Calculated properties

compound; space group; system; theory; remark; result
elementary step CHNH2* + * → CHNH* + H* on θ-CuAl2(001) with Al termination; -; -; harmonic transition-state theory on optB88-vdW//rev-vdW-DF2; the same calculation in rev-vdW-DF2 missed its lab check on barriers; "base-10 logarithm of the forward reaction rate constant in s⁻¹ at 200 °C 0.7; base-10 logarithm of the forward reaction rate constant in s⁻¹ at 300 °C 2.9; base-10 logarithm of the forward reaction rate constant in s⁻¹ at 400 °C 4.5; common logarithm of the rate constant of the back reaction in s⁻¹ per site, at 300 °C and unit coverages 3.3"
Si(100)-(2×1), with one H on each dimer atom; -; reaction Si-H* + RuCpEt(CO)2 → Si-RuEt(CO)2* + CpH (RuCpEt(CO)2 = dicarbonyl(cyclopentadienyl)(ethyl)ruthenium), 1.18 nm² cell, gas at 10 Pa; transition-state theory on HSE06-D3(BJ)//r2SCAN+rVV10; r2SCAN+rVV10 missed its lab check on sticking probabilities; "kB T² d ln k/dT for the reaction from the adsorbed state at 250 °C 1.80 eV; log10 of the rate constant from the adsorbed state in s⁻¹ at 250 °C -4.1; log10 of the backward rate constant (s⁻¹) at 250 °C 6.4; base-10 logarithm of the reactive sticking coefficient, 250 °C -16.5"
aqueous Si-Si bond oxidation with H2O2 as the oxidant in the SiH(GeH3)2-SiH3 cluster used to model SiGe; -; 3 extra explicit waters, c(etchant) = 1 mol/L, oxidation in one step; ωB97M-V/SMD//B3LYP-D4; this method missed its lab check; "gas-phase ΔEel part of the activation Gibbs energy at 25 °C 60.4 kJ/mol; continuum solvation contribution to the Gibbs energy of activation at 25 °C 14.4 kJ/mol; ZPE contribution to ΔG‡ at 25 °C 0.4 kJ/mol; thermal enthalpy component of the free energy barrier at 25 °C -4.0 kJ/mol; entropic contribution (−TΔS‡) to the Gibbs free energy of activation at 25 °C 62.6 kJ/mol"
Ta/N co-substituted anatase TiO2 with 2 Ta on the Ti sublattice and 2 N on the O sublattice per 8 f.u.; -; lowest in energy of the arrangements tried, cell shape and volume relaxed, space group P2221; PBEsol; not checked against measurements; theoretical VBM–CBM gap 1.2 eV
V_O near the a-Al2O3/a-SiO2 interface; -; 0.6 Å into the amorphous Al2O3 from interface 1, total charge 0, reaction: the O vacancy + H2 → 2 H on its cations; HSE06; "one path at one site in one model; not checked against measurements"; "activation energy of the forward reaction 0.71 eV; barrier height for the reverse reaction 1.85 eV; reaction energy -1.14 eV"
near-interface Si dangling bond with two O and one Si back-bonds at SiO2 on Si(110); -; 1.4 Å into the amorphous SiO2 from interface 1, total charge 0, reaction: Si• + HF → Si-F + H; r2SCAN; "one path at one site in one model; the released atom ends up bonded, not free; more than one step, with one saddle converged; not checked against measurements"; transition-state energy relative to the isolated neutral dangling bond and gas-phase HF 0.01 eV
the gas-phase dissociative electron attachment e⁻ + GaBr2I → GaBr2 + I⁻; -; -; CCSD(T)//ωB97X-D3(BJ); not checked against measurements; Eth (thermochemical, 0 K) -0.10 eV
SiBr4 adsorbed on hydroxylated α-Al2O3(0001), with 15.3 bridging OH per nm²; -; coverage 0.73 per nm², intact; r2SCAN+rVV10; -; "net atoms-in-molecules (Bader) charge on the adsorbate 0.03 e; shift in the local vacuum level above the surface upon adsorption -0.03 eV"
amorphous InGaZnO4 quenched at 3 K/ps; -; "O atom (bonded to 1 In, 1 Ga and 1 Zn; to 2 In, 1 Ga and 1 Zn without the defect; 3.06 Å from the defect) at interstitial H (charge +1; as a hydroxyl; nearest metals Ga at 2.3 Å, In at 2.5 Å, In at 2.8 Å, In at 3.1 Å and Zn at 3.2 Å)"; r2SCAN; "not checked against measurements; a learned potential made the glass; without the cell's charged background, about 0.2 eV higher per unit of positive charge; with the core hole its sign may differ"; "initial-state contribution to the O 1s binding energy shift from the average over O atoms in the defect-free film -0.12 eV; initial-state oxygen 1s core-electron binding energy minus that of the same atom without the defect -0.30 eV"
1H-TaS2 monolayer, free-standing, with one top-side S point vacancy and one Sc atom; -; -; rev-vdW-DF2; "the same calculation in r2SCAN+rVV10 missed its lab check; a site away from the opening is lower"; "Eb at the lowest-energy site, relative to the free atom (positive = bound) 5.58 eV; energy at the most stable site relative to bulk Sc -1.46 eV; ΔE_min (ref. adatom on pristine sheet) 0.82 eV"
zinc blende GeSi; -; substitutional sulfur on the germanium site (S_Ge), Δμi = 0 for all elements, relative to the elemental phases; r2SCAN with HSE06 band edges; not checked against measurements; "formation energy for EF in the middle of the band gap 1.62 eV; thermodynamically stable charge state at EF = E_VBM + Eg/2 1 e"
a shorted capacitor of polar (Pca21) Hf0.5Zr0.5O2 (001) between Mo(110) electrodes; -; 8 cation planes thick, ordered alloy, bcc Mo strained to fit the film, abrupt single-domain model, polarization counted from cubic fluorite, with 1/2 O removed and 1/2 F added for each outermost cation at its top interface, polarized away from the top interface; r2SCAN+rVV10; not checked against measurements; out-of-plane electric field in the film (negative when opposite to the polarization) -0.7 MV/cm
gaseous Zr(SH)⁺; -; triplet, cation of: (sulfanyl)zirconium; PBE0-D3(BJ)//ωB97X-D3(BJ); the singlet is spin-contaminated, so the true gap is probably about twice this; singlet–triplet splitting ΔEST (singlet minus triplet, no ZPE) 0.23 eV
isolated Mo adatom on Cu(100) whose top layer contains Zr at a fraction of 1/4; -; -; transition-state theory on PBEsol; "not checked against measurements; the adatom is metastable, as it's lower once it enters or rearranges the surface; functionals disagree on its spin; the added element's arrangement is assumed; the prefactor is assumed, and may be tenfold off; only a scale, as the barrier is under 3 kT"; "surface exchange rate per path for the adatom at 25 °C 5.5e+12 s⁻¹; surface exchange rate per path for the adatom at 100 °C 7.1e+12 s⁻¹; surface exchange rate per path for the adatom at 250 °C 1e+13 s⁻¹; surface exchange rate per path for the adatom at 400 °C 1.3e+13 s⁻¹"
a-Si3N4 with 4.3 NH2/nm² and 4.3 NH/nm²; -; "reaction [C2H3O2]* + Hf(MeCp)2Me(OMe) → Me* + [C2H3O2]Hf(MeCp)2(OMe) (Hf(MeCp)2Me(OMe) = methoxo(methyl)bis(methylcyclopentadienyl)hafnium) at a full inhibitor layer of acetic acid (bound by AcOH + NH2* → C2H3O2* + NH3; 4.3 per nm²), less one molecule per cell,, lateral cell area 1.16 nm², under 10 Pa of gas"; transition-state theory on rev-vdW-DF2//r2SCAN+rVV10; "not checked against measurements; an unconfirmed saddle; its edge-sharing tetrahedra may be unusually reactive; one patch of a glass that a learned potential made; the slab has a lower form; with estimated vibrations"; "log₁₀ of the net reaction rate per surface site (s⁻¹) at 150 °C, side reactions ignored -21.5; log₁₀ of the net reaction rate per surface site (s⁻¹) at 250 °C, side reactions ignored -18.4; log₁₀ of the net reaction rate per surface site (s⁻¹) at 350 °C, side reactions ignored -16.2"
subsurface H interstitial in Pd(111); -; 1.7 H nm⁻², minimum-energy subsurface site no deeper than 2.15 Å; rev-vdW-DF2; -; "largest atomic displacement in the host lattice 0.09 Å; strain energy in the host matrix 0.08 eV"
Ge-alloyed polar Pca2₁ ZrO2 with Ge on 6.25% of cation sites; -; lattice-matched to the polar phase's (111) plane under +2% biaxial strain, own minimum-energy orientation, cation disorder from a single Zr30Ge2O64 SQS; PBEsol; "not checked against measurements; the polar phase is strongly distorted; the best-oriented polar phase is strongly distorted"; total energy relative to the ferroelectric orthorhombic (Pca2_1) film 0.0 meV per formula unit
TaP; I41md; free-standing 0.6 nm diameter [100] nanowire, 6 atoms per repeat, as Ta3P3; r2SCAN; -; "average bond length change upon relaxation from the ideal cut -0.2 %; maximum internuclear distance across the wire 3.7 Å"
wurtzite AlN with an Y cation site fraction of 25% and every dopant column along c fully occupied; -; mechanically free, Al36Y12N48 cell, homogeneous polarity inversion along the layered hexagonal pathway; r2SCAN+rVV10; -; "half the switched polarization along c 112.4 μC cm⁻²; anion switching displacement relative to the cations (mean) 1.120 Å; effective charge of an anion over its travel -2.99 e"
amorphous oxide with a metal composition of In:Ga:Zn = 2:1:2; -; "Zn atom (bonded to 3 O and 1 H; to 4 O without the defect; 1.72 Å from the defect) at an O vacancy holding one H (charge +1; as H on metal; the missing O was bonded to 2 In and 2 Zn; nearest metals Zn at 1.8 Å, Zn at 1.9 Å, In at 2.2 Å, In at 2.6 Å and Ga at 3.4 Å)"; LAK on r2SCAN geometries; "such values missed their lab check; a learned potential made the glass"; ⁶⁷Zn quadrupolar coupling constant C_Q -22.1 MHz
gas-phase dissociation ZnMe(NMe2) → Zn(NMe2) + CH3; -; -; ωB97M-V//ωB97X-D3(BJ); not checked against measurements; bond dissociation energy D_0 3.27 eV
reaction RuCl2Br(g) + e⁻ → RuClBr⁻(g) + Cl(g); -; -; ωB97M-V//ωB97X-D3(BJ); not checked against measurements; Eth (thermochemical, 0 K) -0.44 eV
cluster of 4 Sb atoms on a MoS2 monolayer; -; not reacted with the substrate; rev-vdW-DF2; the same calculation in r2SCAN+rVV10 missed its lab check; energy of the heaped or upright form less the flat-lying form -1.67 eV
Al(Me-amd)I2 adsorbed on Al/Ir-terminated IrAl(110); -; Me-amd: N,N'-dimethylacetamidinate; detailed balance with unit sticking on r2SCAN+rVV10//rev-vdW-DF2; "the same calculation in rev-vdW-DF2 missed its lab check on binding energies; an adsorbate has partly split; some starts fell apart, so it may be short-lived"; "log10(kd/s⁻¹) for desorption at 200 °C -9.0; log10(kd/s⁻¹) for desorption at 300 °C -3.7; log10(kd/s⁻¹) for desorption at 400 °C -0.1"